Simulation summary

| crystal | space group | case | theory | remark | result |
|---|---|---|---|---|---|
| hafnium zirconate | Pc | C_O–Sr_Hf, polar orthorhombic phase, Hf and Zr in alternate (001) planes, charge -2, at a 4-fold site of O, C1 symmetry, local vibrational mode: the only one, an asymmetric Zr-C-Hf stretch | r2SCAN | its lab check passed, but had no case like this | ¹²C→¹³C isotope shift of the harmonic frequency for the defect's C atom -29.3 cm^-1 |
| interstitial oxygen close to the interface between Al2O3 and Al0.25Ga0.75N(0001) | - | 5.9 Å into the Al0.25Ga0.75N from interface 1, the Ga face, (0001), of Al0.25Ga0.75N against Al2O3, bonded to 1 Al + 3 Ga at charge +2, bonded to 1 Al + 2 Ga at charge -2 | HSE06 | one site in one model; the defect moves or rebonds away from this site; this method missed its lab check | isotropic HFCC (14N) of the atom with the largest spin population, charge state +1 30.2 MHz |
| bare tetragonal SrTiO3(001), SrO-ended | - | ordered monolayer of the carboxylic acid C5H10O2 (R-COOH → RCOO* + H*, R = butyl, H* on a surface anion), grafting density 3.3 molecules/nm², 1 per simulation cell | rev-vdW-DF2 | this kind of calculation missed its lab check | monolayer height, measured from the uncoated surface's highest atom to the molecules' highest atom with H omitted 4.8 Å |
| reaction RuCp2* → Ru(Cp)* + (Cp)* on Ru(10-15) precovered with 1.8 (Cp) per nm² | - | simulation cell of 1.69 nm² in the surface plane | r²SCAN+rVV10//rev-vdW-DF2 | the same calculation in rev-vdW-DF2 missed its lab check on clean surfaces' barriers; it binds differently on the clean surface | ΔEa,app (covered − clean), with gas-phase reference states 1.01 eV |
| hexagonal lanthanum(III) oxide | P-3m1 | Ge_La–Ge_La, charge -1, spin 1/2, about C1 symmetry, nucleus: O with 1 Ge at 1.78 Å and 2 La at 2.42 to 2.59 Å, 1.78 Å from the atom with the most spin | HSE06 | this charge is never the stable one | p-orbital spin population in the atom's PAW sphere 0.089 electrons |
| gaseous MoO2Cl | - | name: chlorodioxomolybdenum | G0W0@ωB97X-D3(BJ)//ωB97X-D3(BJ) | not checked against measurements | negative of the energy of occupied level 13 relative to vacuum, counted from the highest, degenerate levels grouped 28.8 eV |
| indium gallium oxide (amorphous, 2 In per 1 Ga) | - | In atom (neighbours O at 2.11, 2.16, 2.32, 2.33 and 2.38 Å; H at 1.85 Å; nearest metal In at 3.28 Å; 1.85 Å from the defect) at interstitial H (charge -1; as H on metal; nearest metals In at 1.8 Å, In at 2.0 Å, In at 2.1 Å, Ga at 3.2 Å and In at 3.5 Å) | r²SCAN ΔSCF | not checked against measurements; a learned potential made the glass; usually not the lowest form at this charge; without the cell's charged background, about 0.2 eV higher per unit of positive charge | In 3d XPS binding energy shift vs. the mean over In atoms in the defect-free film 0.10 eV |
| CHCCC* → CCCC* + H* on the Sc/Si-terminated ScSi(010) surface (lattice constants c < a < b) | - | - | harmonic transition-state theory on r²SCAN+rVV10//rev-vdW-DF2 | the same calculation in rev-vdW-DF2 missed its lab check on barriers | log₁₀ of the forward rate constant kf (s⁻¹) at 200 °C 0.6; log₁₀ of the forward rate constant kf (s⁻¹) at 300 °C 2.8; log₁₀ of the forward rate constant kf (s⁻¹) at 400 °C 4.3; log10(k_rev/s⁻¹) at 300 °C, per site at unit coverages 2.4 |
| magnesia | - | point defect V_Mg, net magnetization 3 μB (q = +1), 2 μB (q = 0) | DD-r²SCAN | such values missed their lab check | reorganisation energy λ for q = +1, starting at the q = 0 equilibrium geometry 1.29 eV; Huang–Rhys factor on the q = +1 potential energy surface, starting from the q = 0 structure 20; energy of the effective phonon mode at charge +1, 1D configuration coordinate for the +1/0 transition 56 meV; reorganisation energy λ for q = 0, starting at the q = +1 equilibrium geometry 1.41 eV; Huang–Rhys factor on the q = 0 potential energy surface, starting from the q = +1 structure 21; energy of the effective phonon mode at charge 0, 1D configuration coordinate for the +1/0 transition 62 meV |
| a-InGaZnO (In:Ga:Zn = 2:3:1) | - | In atom (bonded to 5 O at 2.08 to 2.17 Å), quenched structure 7, no defects | HSE06 on r²SCAN geometries | such values missed their lab check, which had only other elements; a learned potential made the glass; the sign means little, as η is near 1 | ¹¹⁵In quadrupolar coupling constant C_Q 169 MHz |
| gas-phase protolysis NbH3Cp2 + HCl → NbH3CpCl + CpH | - | - | PBE0-D3(BJ) on a saddle from the learned potential OrbMol-v2 | not checked against measurements; DFT didn't confirm this saddle | singlet TS electronic energy with respect to the isolated reactants 164.3 kJ mol⁻¹ |
| α-quartz silicon dioxide | - | Al_Si–V_O, total spin moment of 0 μB in the +1 charge state and 1 μB in the 0 charge state, with a metastable structure in the +1 charge state | r2SCAN | it has rearranged away from the named sites; one charge is never the lowest (negative U); such energies were too low in their lab check | Eem^vert (e⁻ capture, initial q = +1) 1.02 eV; vertical photoionisation energy for electron release from charge state 0 6.56 eV; vertical luminescence energy for valence-band hole capture, initial defect charge 0 0.05 eV; vertical photoionisation energy for hole release from charge state +1 5.59 eV |
| W | Im-3m | randomly placed Ar atoms on W sites, 6.0 per 100 lattice sites, atoms at rest, averaged over directions | LDA + Kubo-Greenwood on PBEsol geometries | spin-orbit coupling, which is left out, would probably raise it | residual resistivity ρ0 67.4 μΩ·cm; residual resistivity per unit defect concentration 11 μΩ cm per % of sites |
| dissociation of adsorbed CH3CH2I into adsorbed C2H5 and I on Cl-precovered Rh(111) (6.0 Cl atoms per nm²) | - | simulation cell of 1.01 nm² in the surface plane | harmonic transition-state theory on RPBE//rev-vdW-DF2 | - | log₁₀ of the forward rate constant kf (s⁻¹) at 200 °C 0.5; log₁₀ of the forward rate constant kf (s⁻¹) at 300 °C 2.6; log₁₀ of the forward rate constant kf (s⁻¹) at 400 °C 4.0; log10(k_rev/s⁻¹) at 300 °C, per site at unit coverages -0.1 |
| zinc-blende InP | F-43m | S on P's site next to interstitial H, charge 0, C3v symmetry | HSE06 at r²SCAN's lattice | the structure may be metastable in r2SCAN | length of the H–In bond at the defect center in a supercell of 64 lattice sites with single-k-point sampling 1.869 Å; average S–In bond length (3 bonds of the defect S, 64-site supercell, single k-point) 2.576 Å |
| monoclinic hafnium dioxide | P21/c | Nb_Hf–H_i, charge -1, C1 symmetry, local vibrational mode: the highest of 3, mainly a stretch of Nb-H | r2SCAN | - | Δω_harm (H→D at the defect) -508.1 cm^-1; ν(H)/ν(D) (harmonic, H → D at the defect) 1.403 |
| 4H-carborundum | - | point defect Au_i, 4H polytype, charge 0, spin 1/2, about C1 symmetry, nucleus: Si with 4 C at 1.81 to 1.90 Å, 2.69 Å from the atom with the most spin | r²SCAN on HSE06 geometries | this charge is never the stable one; the isotropic part lacks core polarization | Fermi-contact hyperfine coupling a for silicon-29 -17.4 MHz; ²⁹Si anisotropic HFCC A_aniso (A∥ = A_iso + 2A_aniso) -0.52 MHz |
| hydrolytic cleavage of the Si-C bond in aqueous Si(CH3)(OH)2-CH3 (a cluster representing a low-k OSG dielectric) | - | dissociative pathway, +3 explicit H2O, plain water | r²SCAN-D4/SMD//B3LYP-D4 | this method missed its lab check | Δ‡G at 25 °C (greatest increase from the reactants or any preceding local minimum) 175.2 kJ mol⁻¹; log10 of the reaction rate per bond in 1/s from the Eyring equation for pure water at 25 °C -17.9 |
| Zn/W co-substituted rutile TiO2 (1 Zn and 1 W per 16 f.u., each replacing one Ti) | - | most stable configuration found, relaxed to zero stress, Fmm2, undistorted rutile cell axes a ≤ b | r²SCAN+rVV10 | not checked against measurements; undoped rutile TiO2 comes out much too soft; includes local shifts around the defects | mean Ti polar displacement along the a axis 0.000 Å; average Ti polar off-centering along b 0.000 Å; c component of the average Ti polar displacement 0.000 Å; ionic contribution to the polarization based on formal charges 0.7 μC/cm² |
| diamond cubic Si | Fd-3m | Te on Si's site next to interstitial F, charge 0, spin 1/2, about C3v symmetry, nucleus: Si with 4 Si at 2.36 Å, 4.49 Å from the atom with the most spin, mean of 3 alike | r²SCAN on HSE06 geometries | the cell is far too small for this state; sensitive to the k-mesh | spin density integrated over the atom's Voronoi cell 0.004 electrons |
| pre-reactive complex for the protonolysis reaction Ta(CH3)3Cl2 + HBr → Ta(CH3)2BrCl2 + CH4 in the gas phase | - | total electron spin 0 | ωB97X-D3(BJ) | - | H-C internuclear distance for the bond formed in going from reactants to products 3.40 Å; Mayer bond order of the H–C bond formed in the reaction 0.00 |
| amorphous CaMgSi2O6 | - | one H2 molecule, at one cell's lowest site, centred 2.4 Å from the nearest atom of the undisturbed glass, closest contact H to O 2.18 Å, at rest | r²SCAN+rVV10 | a learned potential made the glass | highest harmonic frequency from the guest-only partial Hessian 4290 cm^-1; 2nd highest harmonic frequency from the guest-only partial Hessian 710 cm^-1; harmonic wavenumber ν̃ of the 3rd highest guest mode in a rigid glass matrix 510 cm^-1; 4th highest harmonic frequency from the guest-only partial Hessian 490 cm^-1; 5th highest harmonic frequency from the guest-only partial Hessian 320 cm^-1; 6th highest harmonic frequency from the guest-only partial Hessian 180 cm^-1 |
| gallium(III) phosphide | - | point defect Ge_P, net magnetization 1 μB (q = 0), 0 μB (q = -1) | r2SCAN | depends on the cell's size; such values missed their lab check | reorganisation energy λ for q = 0, starting at the q = -1 equilibrium geometry 0.06 eV; Huang–Rhys factor on the q = 0 potential energy surface, starting from the q = -1 structure 2.6; energy of the effective phonon mode at charge 0, 1D configuration coordinate for the 0/-1 transition 18 meV; reorganisation energy λ for q = -1, starting at the q = 0 equilibrium geometry 0.09 eV; Huang–Rhys factor on the q = -1 potential energy surface, starting from the q = 0 structure 3.2; energy of the effective phonon mode at charge -1, 1D configuration coordinate for the 0/-1 transition 24 meV |
| indium gallium oxide (amorphous, 1 In per 2 Ga) | - | O atom (neighbours Ga at 1.83 Å (which has 4 O), Ga at 1.93 Å (4 O), Ga at 1.94 Å (5 O)), quenched structure 6, no defects | HSE06 ΔSCF on r²SCAN geometries | not checked against measurements; a learned potential made the glass | O 1s XPS binding energy shift vs. the mean over O atoms in the defect-free film 0.66 eV |